- WCuAl (#74): MACE-MPA-0 (machine-learned potential) lowest zone-center optical phonon frequency (negative if imaginary) 81.37 1/cm
- BaSrTl4Te4 (#10): rVV10 lowest zone-center optical phonon frequency (negative if imaginary) 29.97 1/cm
- HfZr2VTe8 (#10): rVV10 lowest zone-center optical phonon frequency (negative if imaginary) 24.39 1/cm
- MgSnN2 (#166): GGA-PBEsol lowest zone-center optical phonon frequency (negative if imaginary) 188.8 1/cm
- BiGaSeO6 (P312): PET-OMAD-S+D3(BJ) (machine-learned potential) lowest zone-center optical phonon frequency (negative if imaginary) 104.9 1/cm
- CsCa2BiO5 (#71): MACE-MPA-0 (machine-learned potential) lowest zone-center optical phonon frequency (negative if imaginary) 66.79 1/cm
- Ni3Se (Cmcm): MACE-MPA-0 (machine-learned potential) lowest zone-center optical phonon frequency (negative if imaginary) -114.7 1/cm
- W2Mo5 (#139): GGA-PBEsol lowest zone-center optical phonon frequency (negative if imaginary) 81.72 1/cm
- Ag2HgSnS2Te2 (Aem2): PET-OMat-S (machine-learned potential) lowest zone-center optical phonon frequency (negative if imaginary) 15.63 1/cm
- TaNbFe (#69): SevenNet-l3i5 (machine-learned potential) lowest zone-center optical phonon frequency (negative if imaginary) 46.16 1/cm
- LiCa2CuO4 (#123): MACE-MPA-0 (machine-learned potential) lowest zone-center optical phonon frequency (negative if imaginary) 139.7 1/cm
- C28H22O2S4 (#14), at 1.5 GPa: HSE06+D3(BJ) (remark: doubtful: the cell isn't fully relaxed) lowest zone-center optical phonon frequency (negative if imaginary) 17.08 1/cm